compound, symmetry, functional, result
Mn5O9F, P1, r2SCAN+U+rVV10, bulk modulus B_0 75 GPa
CaGa₂Ni₅, #71, r2SCAN, average volume per atom 14.0 A^3/atom